Computed values

V_O near the a-Al2O3/β-Ga2O3(-201) interface, 3.3 Å into the β-Ga2O3 from interface 1, total charge +1, reaction: H in the O vacancy → the vacancy + H on a nearby anion / HISS + transition-state theory with a kT/h prefactor (remark: one path at one site in one model; not checked against measurements) / log10 of the zero-point-corrected forward rate per second (at 125 °C): -20.7 / log10 of the zero-point-corrected forward rate per second (at 400 °C): -6.7
C (Fd-3m), S on C's site, charge +2, no free-carrier scattering, 1e20 defects/cm³ / PBEsol (partly with r²SCAN force constants) + T-matrix and Boltzmann transport (remark: the same calculation in r2SCAN missed its lab check on dopants that give free carriers; from a small supercell, whose images affect the defect strongly) / mean phonon-defect scattering rate from the mass change alone (4 THz): 0.14 ns⁻¹ / mean phonon-defect scattering rate from the mass change alone (6 THz): 0.85 ns⁻¹ / mean phonon-defect scattering rate from the mass change alone (8 THz): 3.6 ns⁻¹ / mean phonon-defect scattering rate from the mass change alone (12 THz): 54 ns⁻¹ / mean phonon-defect scattering rate from the mass change alone (16 THz): 120 ns⁻¹ / mean phonon-defect scattering rate from the mass change alone (24 THz): 63 ns⁻¹
Si(110):H, reaction SnH4(g) + H* → SnH3* + H2(g) (exchange with a surface group; the molecule's Sn atom gives one of its own H atoms to the leaving group, and takes the surface's) at a surface Si atom, A = 1.25 nm² per surface cell / HSE06-D3(BJ)//r²SCAN+rVV10 (remark: not checked against measurements) / activation barrier (from the adsorbed state): 2.08 eV / transition-state energy (relative to the separated reactants): 1.82 eV / reverse barrier (from the adsorbed products): 2.43 eV / overall barrier (largest rise from any state to a later one, desorption included): 2.08 eV
W (110), bare, reaction [C5H7O2]* + Mo(NtBu)2(NMe2)2 → NMe2* + [C5H7O2]Mo(NtBu)2(NMe2)* (Mo(NtBu)2(NMe2)2 = bis(tert-butylimido)bis(dimethylamido)molybdenum) at a full inhibitor layer of acetylacetone (enol) (bound by Hacac → C5H7O2* + ½ H2; 2.7 per nm²), less one molecule per cell,, cell footprint 1.48 nm², gas pressure set to 10 Pa / transition-state theory on optB88-vdW//r²SCAN+rVV10 (remark: not checked against measurements; from a constrained structure, not a true saddle; with estimated vibrations) / log10 of the rate constant of the reaction from the adsorbed state in s⁻¹ (250 °C): -5.4